DFT results

monoclinic Cu2Pt3Sc2 [C2/m] by r2SCAN => mean Bader charge on scandium atoms 1.69 e, mean Bader charge on platinum atoms -1.14 e, mean Bader charge on copper atoms 0.01 e
tetragonal NiNbSi2 [P4/nmm] by r2SCAN => mean Bader charge on niobium atoms 1.04 e, mean Bader charge on nickel atoms -0.43 e, mean Bader charge on silicon atoms -0.31 e
orthorhombic SnGa3 [Cmcm] by r2SCAN => mean Bader charge on gallium atoms -0.04 e, mean Bader charge on tin atoms 0.11 e
alpha-beryllium sulphate by r2SCAN => mean Bader charge on beryllium atoms 1.78 e, mean Bader charge on sulfur atoms 4.17 e, mean Bader charge on oxygen atoms -1.49 e
monoclinic C11H16O2 [P21] by r2SCAN+rVV10 => mean Bader charge on carbon atoms 0.07 e, mean Bader charge on hydrogen atoms 0.10 e, mean Bader charge on oxygen atoms -1.18 e
rhombohedral Ta3NpTl2O12 [R-3m] by r2SCAN => mean Bader charge on thallium atoms 0.87 e, mean Bader charge on neptunium atoms 2.99 e, mean Bader charge on tantalum atoms 3.07 e, mean Bader charge on oxygen atoms -1.16 e
Cs2CoTiS4 [Fddd] by r2SCAN+rVV10 => mean Bader charge on cesium atoms 0.83 e, mean Bader charge on cobalt atoms 0.85 e, mean Bader charge on titanium atoms 1.73 e, mean Bader charge on sulfur atoms -1.06 e
trigonal MoWScO6 [P-31c] by r2SCAN+U => mean Bader charge on scandium atoms 2.10 e, mean Bader charge on tungsten atoms 3.18 e, mean Bader charge on molybdenum atoms 2.10 e, mean Bader charge on oxygen atoms -1.23 e
orthorhombic Au5SrGe2 [Immm] by r2SCAN => mean Bader charge on strontium atoms 1.50 e, mean Bader charge on gold atoms -0.44 e, mean Bader charge on germanium atoms 0.34 e
tetragonal Sn4InPt3La2 [P-4m2] by r2SCAN => mean Bader charge on lanthanum atoms 1.59 e, mean Bader charge on platinum atoms -1.44 e, mean Bader charge on indium atoms 0.15 e, mean Bader charge on tin atoms 0.25 e
cubic MnCo2Ge [Fm-3m] by r2SCAN => mean Bader charge on cobalt atoms -0.26 e, mean Bader charge on manganese atoms 0.60 e, mean Bader charge on germanium atoms -0.08 e
monoclinic Cd2AsO4F [C2/c] by r2SCAN => mean Bader charge on cadmium atoms 1.44 e, mean Bader charge on arsenic atoms 2.84 e, mean Bader charge on oxygen atoms -1.24 e, mean Bader charge on fluorine atoms -0.78 e
AgSeF6 [P312] by r2SCAN => mean Bader charge on silver atoms 1.04 e, mean Bader charge on selenium atoms 2.64 e, mean Bader charge on fluorine atoms -0.61 e
cubic Rh2Sm [Fd-3m] by r2SCAN => mean Bader charge on samarium atoms 1.47 e, mean Bader charge on rhodium atoms -0.73 e
monoclinic In5Pt [P21/m] by r2SCAN => mean Bader charge on platinum atoms -1.32 e, mean Bader charge on indium atoms 0.26 e
triclinic C14H26N4O10 [P-1] by r2SCAN+rVV10 => mean Bader charge on carbon atoms 0.57 e, mean Bader charge on hydrogen atoms 0.36 e, mean Bader charge on oxygen atoms -1.28 e, mean Bader charge on nitrogen atoms -1.17 e
ErZn12 [I4/mmm] by r2SCAN => mean Bader charge on erbium atoms 1.53 e, mean Bader charge on zinc atoms -0.13 e
trigonal RhTlCsF6 [P312] by r2SCAN => mean Bader charge on cesium atoms 0.96 e, mean Bader charge on thallium atoms 1.03 e, mean Bader charge on rhodium atoms 1.91 e, mean Bader charge on fluorine atoms -0.65 e
Sr2Pt6SbAs [Pmmn] by r2SCAN => mean Bader charge on strontium atoms 1.48 e, mean Bader charge on platinum atoms -0.61 e, mean Bader charge on antimony atoms 0.55 e, mean Bader charge on arsenic atoms 0.14 e
monoclinic AuMgBiTe3 [P21/m] by r2SCAN+rVV10 => mean Bader charge on bismuth atoms 0.81 e, mean Bader charge on magnesium atoms 1.61 e, mean Bader charge on gold atoms -0.25 e, mean Bader charge on tellurium atoms -0.72 e
hexagonal Al3PdZr3Si2 [P-62m] by r2SCAN => mean Bader charge on zirconium atoms 1.37 e, mean Bader charge on palladium atoms -3.12 e, mean Bader charge on aluminum atoms 1.33 e, mean Bader charge on silicon atoms -2.48 e
orthorhombic NiLa5Te2 [Pbam] by r2SCAN+rVV10 => mean Bader charge on lanthanum atoms 0.97 e, mean Bader charge on nickel atoms -1.79 e, mean Bader charge on tellurium atoms -1.52 e
tetragonal Ga2Ir2NiFeTi2 [P-4m2] by r2SCAN => mean Bader charge on titanium atoms 1.48 e, mean Bader charge on iron atoms -0.10 e, mean Bader charge on nickel atoms -0.31 e, mean Bader charge on iridium atoms -1.64 e, mean Bader charge on gallium atoms 0.37 e
Ti3Nb2Ga2 [R-3m] by r2SCAN => mean Bader charge on titanium atoms 1.04 e, mean Bader charge on niobium atoms -0.27 e, mean Bader charge on gallium atoms -1.29 e